First-principles data

## Ru grain-boundary diffusion in fcc Cu along the Σ5 (310)[001] symmetric tilt boundary
PBEsol results
remark: the same calculation in r2SCAN missed its lab check
energy of Ru in the substitutional position above its ground-state configuration there: 0.00 eV
energy of the Ru–vacancy complex on Cu sites above the most stable Ru configuration there: 0.75 eV
Ru interstitial(cy) energy relative to the Ru ground-state configuration there: 0.32 eV

## fluorinated anatase TiO2(101), with 5.2 terminal F and 5.2 bridging F per nm², after adsorbing 3.4 HF per nm², removal of one surface atom as TiF4(g), A = 1.16 nm² per surface cell
HSE06//r2SCAN+rVV10 results
remark: not checked against measurements; a rebuilt layer, which a real surface needn't reach; an upper bound
E_removal (easiest site found, any ligands from the surface): 2.09 eV